Calculated properties

| formula | space group | system | method | formation energy E$_{f}$ [eV] |
|---|---|---|---|---|
| trigonal Al$_{3}$GaAs$_{4}$ | P3m1, no. 156 | neutral antisite Ga on the As sublattice (Ga$_{\mathrm{As}}$) (site 4 of 4), 32-atom cell, chemical potentials of the pure elements | MACE-MPA-0 (machine-learned potential) | 2.0 |